At the r2SCAN+rVV10 level, a bilayer of H-MoSTe (S-Mo-Te from the bottom) on H-MoSTe (Te-Mo-S from the bottom) midway between AbA BaB and AbA CbC stacking (sites lettered from the bottom, anions in capitals) (remark: not checked against measurements) shows an energy relative to AbA BaB stacking of 13.39 meV per unit cell and an interlayer spacing between the facing atomic planes of 3.130 Å.